Within DFT-r2SCAN, In4P3N [P-43m, #215] is found to have a calculated E_gap of 0.00 eV.